DFT-HSE06 run on CuAlSSe [No. 1], ordered, space group P1, 58% unlike pairs finished: energy relative to the I212121 ordering = -0.035 meV atom⁻¹
rMS-RPBEl run on AgPAsN [No. 1] (remark: doubtful: it includes the strain energy of another functional's geometry) finished: energy relative to the I212121 ordering = 39.78 meV atom⁻¹
DFT (LDA) run on MgSiAsP [P1], P1 order with 58% unlike pairs (remark: doubtful: it includes the strain energy of another functional's geometry) finished: energy relative to the I212121 ordering = -0.462 meV atom⁻¹
DFT-HSE06 run on CuAlSTe [Pmm2] finished: energy relative to the I212121 ordering = 15.83 meV atom⁻¹